The reaction H(g) + SiH3* → SiH2* + H2(g) (abstraction by a radical) at a surface Si atom at a step's edge on otherwise H-terminated 4H-SiC(000-1) with bilayer steps (H on an adjacent Si, 2.62 nm² surface cell) was studied in ωB97M-V//r2SCAN+rVV10 (remark: not checked against measurements), where its reaction energy from separated reactants to separated products equals -0.71 eV, its reaction energy excluding product desorption (separated reactants to adsorbed products) equals -0.75 eV and its desorption energy of the volatile product equals 0.04 eV. the surface reaction EtCpH(ads) → EtCp(ads) + H(ads) on Mo(110) (EtCpH: 1-ethylcyclopentadiene) was studied in r2SCAN+rVV10//rev-vdW-DF2 (remark: not checked against measurements), where its reaction energy relative to isolated adsorbed species, without coadsorbate interactions equals -0.75 eV. the decomposition of surface-bound CH3NHC to surface-bound CH3NC and hydrogen adatom on Rh(111) was studied in r2SCAN+rVV10//rev-vdW-DF2 (remark: not checked against measurements; the slab's lower magnetic state isn't used), where its reaction energy relative to isolated adsorbed species, without coadsorbate interactions equals 0.31 eV. the surface step MoCl* + H* → Mo* + HCl* over Si-terminated Mo5Si3(110) was studied in optB88-vdW//rev-vdW-DF2 (remark: this method puts whole depositions too far uphill), where its reaction energy relative to isolated adsorbed species, without coadsorbate interactions equals 2.52 eV. Within r2SCAN on r2SCAN+rVV10 geometries, the reaction Al-O + NH3 → Al-NH2 + H-O of one molecule with one Al-O bond in vitreous Al2O3 (average of 3 typical bonds) (remark: the same calculation in r2SCAN+rVV10 missed its lab check on reaction energies; a learned potential made the glass; the search is unsure in glasses with a metal; at some sites the attacked bond doesn't fully break) is found to have an overall reaction energy from the free gas molecule and guest-free glass to the product (negative if downhill) of 2.29 eV. Within ωB97M-V//r2SCAN+rVV10, the etch step (*Si)SiBr3 → *SiBr + SiBr2(g) (SiBr2 leaving) on Si(111), with one H on each top Si atom (1.15 nm² cell) (remark: r2SCAN+rVV10 missed its lab check on desorption) is found to have a reaction energy with the separated products as the final state of 1.65 eV and an energy to desorb the gaseous product of 0.35 eV. The reaction BCl3(g) → BCl2* + Cl* (dissociative adsorption) at neighbouring atoms of two dimers in one row (bare Ge and bare Ge) on otherwise H-covered Si(001) with a (2×1) reconstruction (surface supercell of 2.36 nm²) was studied in RPBE//r2SCAN+rVV10 (remark: not checked against measurements), where its reaction energy with the separated reactants as the zero of energy, to the product equals -1.08 eV. Within RPBE//rev-vdW-DF2, the reaction AlH3* + ScI3* → AlH3I* + ScI2* on Al/Sc-terminated Al3Sc(111) (remark: this method puts whole depositions too far uphill; a pose with a barely broken bond is lower) is found to have a reaction energy relative to isolated adsorbed species, without coadsorbate interactions of 1.20 eV. Within rev-vdW-DF2, dissociation of adsorbed cyclo[CH(SiI2)CHCHCHCH] into adsorbed Cp and adsorbed SiI2 on Si-terminated C54-TiSi2(111) (remark: not checked against measurements; the surface itself rearranges) is found to have a reaction energy relative to isolated adsorbed species, without coadsorbate interactions of -0.14 eV. the reaction Ir(EtCp)(CO)2* + H* → Ir(CO)2* + EtCpH* on Ir(111) (EtCpH: 1-ethylcyclopentadiene) was studied in r2SCAN+rVV10//rev-vdW-DF2 (remark: this method puts whole depositions too far uphill), where its reaction energy relative to isolated adsorbed species, without coadsorbate interactions equals 0.25 eV. Within r2SCAN+rVV10//rev-vdW-DF2, H elimination from cyclo[CH2CH2CH2CHCH]* to give cyclo[CH2CH2CHCHCH]* + H* on the Si-terminated (112) face of tetragonal MoSi2 (remark: not checked against measurements; the surface itself rearranges) is found to have a reaction energy relative to isolated adsorbed species, without coadsorbate interactions of -0.06 eV. The reaction O-H* + HfCp2Me2 → O-Hf(C5H5)Me2* + CpH (HfCp2Me2 = bis(cyclopentadienyl)dimethylhafnium) at a full inhibitor layer of (dimethylamino)trimethylsilane (bound by SiMe3(NMe2) + H* → SiC3H9* + C2H7N; 2.5 per nm²), less one molecule per cell, on amorphous HfO2 with 6.7 OH/nm² (supercell area of 1.19 nm²) was studied in HSE06-D3(BJ)//r2SCAN+rVV10 (remark: not checked against measurements; one patch of a glass that a learned potential made), where its reaction energy from the separated reactants to the adsorbed products equals -1.34 eV and its reaction energy from the separated reactants to the separated products equals -0.90 eV. Within rev-vdW-DF2//r2SCAN+rVV10, the reaction MoO2Cl2 → MoO2Cl* + Cl* at a full inhibitor layer of acetic acid (bound by AcOH → C2H3O2* + ½ H2; 7.4 per nm²) on clean W(110) surface (supercell area of 1.48 nm²) (remark: not checked against measurements; the inhibitors move aside, over an unknown barrier) is found to have a reaction energy from the separated reactants to the adsorbed products of 0.63 eV. The reaction Ga-O + H2 → Ga-H + H-O of one molecule with one Ga-O bond in vitreous InGaZnO4 (average of 3 typical bonds) was studied in r2SCAN on r2SCAN+rVV10 geometries (remark: the same calculation in r2SCAN+rVV10 missed its lab check on reaction energies; a learned potential made the glass; the search is unsure in glasses with a metal; reducing the cations instead may be far more favourable; at some sites the attacked bond doesn't fully break), where its overall reaction energy from the free gas molecule and guest-free glass to the product (negative if downhill) equals 1.05 eV. The reaction BuSH → SH* + C4H9* (BuSH = butanethiol) on Ru(0001), with a full layer of H in fcc hollows (1.01 nm² cell) was studied in optB88-vdW//r2SCAN+rVV10 (remark: not checked against measurements), where its reaction energy to the adsorbed products relative to the separated reactants (annealed surface) equals 0.10 eV. CHCHCH* dissociation into C2H2* and CH* on the Al/Ni-terminated NiAl(110) surface was studied in RPBE//rev-vdW-DF2 (remark: not checked against measurements), where its reaction energy relative to isolated adsorbed species, without coadsorbate interactions equals 0.00 eV. The etch step (*O)2Si(CH3)2 + HCl(g) → (*O)SiCl(CH3)2 + *OH (HCl breaking the Si-O back bond) on a-SiO2 surface at a coverage of 4.1 Si-CH3 nm⁻² (cleavage of the 1.65 Å bond of the Si initially coordinated by O at 1.64 and 1.65 Å and C at 1.84 and 1.85 Å, cell area 1.45 nm²) was studied in HSE06-D3(BJ)//r2SCAN+rVV10 with a ωB97M-V cluster correction (remark: not checked against measurements; may include the release of crowding strain; one patch of a glass that a learned potential made; one site of one small amorphous model), where its product energy minus the sum of the isolated reactant energies equals 0.38 eV. Al(CH3)3Cl(ads) → Al(CH3)3(ads) + Cl(ads) on Al-terminated Al3Ta(110) was studied in RPBE//rev-vdW-DF2 (remark: this method puts whole depositions too far uphill), where its reaction energy relative to isolated adsorbed species, without coadsorbate interactions equals -0.15 eV. The reaction Cl* + H* → HCl(g) (recombinative desorption) at neighbouring atoms of two dimers in one row (Si-Cl and Si-H) on otherwise H-covered Si(001)-2×1, with one P atom as the first atom's partner in its dimer (no H on P, 2.36 nm² cell) was studied in r2SCAN+rVV10 (remark: not checked against measurements), where its energy change of reaction, final state = separated products equals 3.21 eV. Mo(NH3)(OH)* dissociation to MoO(NH3)* and H* on the Mo/N termination of β-Mo2N(001) was studied in r2SCAN+rVV10//rev-vdW-DF2 (remark: this method puts whole depositions too far uphill), where its reaction energy relative to isolated adsorbed species, without coadsorbate interactions equals -0.68 eV. The reaction Si-CH3 + NH3 → Si-NH2 + CH4 of one molecule with one Si-CH3 bond in low-k organosilicate glass (SiCOH) with a 2:3 CH3:Si ratio (Si27C18O45H54 supercell) (single site chosen for a low-energy product: bond length 1.83 Å, Si under attack with 3 O and 1 C neighbors, departing C with 3 H and 1 Si neighbors and angles to the bond of 110°, 111° and 113°) was studied in rev-vdW-DF2 on r2SCAN+rVV10 geometries (remark: the same calculation in r2SCAN+rVV10 missed its lab check on reaction energies; the glass is a bond-switching model), where its E_products − E_reactants (free molecule and empty glass as reactants, byproduct removed to the gas phase) equals -0.76 eV. Within optB88-vdW//rev-vdW-DF2, dissociation of adsorbed SiCl2I2 into adsorbed SiClI2 and an adsorbed Cl atom on Ni-terminated δ-Ni2Si(100) (axes b < a < c) (remark: not checked against measurements; a bond is so stretched that an adsorbate may be little more than its pieces) is found to have a reaction energy relative to isolated adsorbed species, without coadsorbate interactions of -1.47 eV. Within RPBE//rev-vdW-DF2, the decomposition of chemisorbed or physisorbed CH3I to surface-bound CH3 and I on Co/Si-terminated CoSi(100) (remark: not checked against measurements) is found to have a reaction energy relative to isolated adsorbed species, without coadsorbate interactions of -0.93 eV. Within rev-vdW-DF2, the reaction MoBr2* → MoBr* + Br* on Si-terminated Mo3Si(110) (remark: this method puts whole depositions too far uphill) is found to have a reaction energy relative to isolated adsorbed species, without coadsorbate interactions of 0.30 eV.